ordered Sr3Si0.5Ge0.5O (Imm2), at 2 GPa; HSE; volume: 24.8 Å3/atom
ordered Mg0.25Hg0.75S (P3m1); EV93 (remark: doubtful); average high-frequency dielectric constant: 7.263; mean long-wavelength refractive index: 2.695
aluminum monoxide (AlO) (Imm2); DD-r2SCANH; calculated bandgap: 3.87 eV
RbCa2O6At (R-3); PET-MAD-S 1.6 (machine-learned potential); volume: 17.0 Å3/atom